Within SevenNet-0 (machine-learned potential), ScGaTa2O8 [Cm] (remark: doubtful: the cell and its end members may not have kept one structure) is found to have an energy of mixing from ScTaO4 and GaTaO4 in the Cmc21 structure of -10.46 meV/atom.